Computed values

formula  case  theory  remark  result
reaction Ru(MeCp)2* + O* → Ru(cyclo[C(CH2)CHCHCHCH])(MeCp)* + OH* on Ru(0001)  -  r2SCAN+rVV10//rev-vdW-DF2  the same calculation in rev-vdW-DF2 missed its lab check  activation energy relative to the separately adsorbed reactants 1.54 eV
C2H3N3 binding to [Ga(H2O)6]³⁺ in water (giving [Ga(C2H3N3)(H2O)5]³⁺ + H2O)  ligand, in any protonation state: 1,2,4-triazole  ωB97M-V/SMD//B3LYP-D4 with no outer waters  this method missed its lab check; the method's mean absolute error on like measurements is 8.1 log units  base-10 logarithm of the binding constant K at 25 °C 2.3; ΔrG° at 25 °C -13.2 kJ mol⁻¹
(101) surface of α-cristobalite SiO2 with 4.9 F/nm²  ligand transfer F* + SiCl(CH3)3 → Cl* + SiF(CH3)3, which hands Cl to a top Si atom (originally bonded to 3 O and 1 F), lateral cell area of 1.63 nm²  rev-vdW-DF2//r2SCAN+rVV10  r2SCAN+rVV10 missed its lab check on barriers  ΔE‡ relative to the adsorbed state 1.83 eV; relative energy of the transition state, with the separated reactants as zero 1.46 eV; backward barrier from the adsorbed product state 1.60 eV; overall energy barrier, desorption included (largest energy rise from any state to any later state) 1.83 eV
cleavage of hydrogen from surface-bound CH2CH, with C2H2 and H both staying adsorbed, on Al3Ti(110) terminated by aluminum  -  harmonic transition-state theory on RPBE//rev-vdW-DF2  -  log10 k_fwd (s⁻¹) at 200 °C 6.0; log10 k_fwd (s⁻¹) at 300 °C 7.2; log10 k_fwd (s⁻¹) at 400 °C 8.0; log10 of the reverse reaction rate per site in s⁻¹ at unit coverages and 300 °C 7.7
bare Si(100) slab with p(2×2) dimer buckling  C atom (in CH3; bonded to 3 H, and to Si of the surface) of reacted AlMe2(OiPr) (split into C4H10AlO (on Si) and CH3 (on Si)), θ = 0.85 nm⁻²  r2SCAN+rVV10  other products may be lower  C–H bond length 1.09 Å; bond length between adsorbate C and surface Si 1.89 Å; z − z(top heavy atom of the adsorbate-free surface) 1.5 Å
beta-trisilicon tetranitride  Ge_Si–H_i pair, charge +1, atom: Ge with 4 N at 1.79 to 1.92 Å, part of the defect  r2SCAN ΔSCF  such values missed their lab check  Ge 2p BE shift referenced to the germanium-on-silicon defect with charge 0 0.90 eV; initial-state contribution to the Ge 2p core-level shift relative to substitutional Ge on the Si site in charge state 0 0.91 eV; final-state screening term in ΔEB(Ge 2p) relative to Ge_Si(q = 0) -0.01 eV
amorphous In-Ga-Zn-O (In:Ga:Zn = 4:2:3)  Ga atom (bonded to 4 O at 1.82 to 1.90 Å) (the lower in coupling of 2 such), defect-free, melt-quenched sample 5  r²SCAN  such values missed their lab check; a learned potential made the glass; the sign means little, as η is near 1  C_Q(⁷¹Ga) -15.8 MHz; EFG asymmetry parameter η 0.94
bare RuAl(110)  Ti atom (bonded to 4 I, and to 2 Ru and 2 Al of the surface) of intact adsorbed TiI4, coverage 1.00 per nm²  r2SCAN+rVV10  partly dissociated, with a bond stretched by over 18%; at best metastable, as a reacted form is lower  minimum Ti–I bond length 2.77 Å; longest Ti–I bond length 3.03 Å; shortest Ti–Ru_surf bond distance 2.38 Å; longest adsorbate–surface Ti–Ru bond 3.01 Å; shortest Ti–Al_surf bond distance 2.63 Å; longest adsorbate–surface Ti–Al bond 2.91 Å